Calculated properties

Within optB86b-vdW on r²SCAN geometries, Beᵢ diffusion in V₂N (space group #162) (remark: not checked against measurements) is found to have an activation energy for migration within the (001) plane of 1.67 eV, a migration barrier in all three dimensions of 2.08 eV and a highest saddle-point energy along the Be diffusion path relative to bulk Be of 4.20 eV.